## sublimation 1/2 Zn2(S2CNEt2)4(s) → ZnC10H20N2S4(g), molecular solid crystallizing in P21/c, primitive cell containing 2 formula units
rev-vdW-DF2 results
remark: this method missed its lab check on differences between like compounds
change in zero-point energy on sublimation: -3.6 kJ/mol

## solid Zr(C8H16NO)4 (C8H16NO has SMILES CC(C)N=C([O-])C(C)(C)C), molecular crystal, space group Cc, 2 formula units per primitive cell
rev-vdW-DF2 results
remark: this method missed its lab check on differences between like compounds
change in zero-point energy on sublimation: -3.1 kJ/mol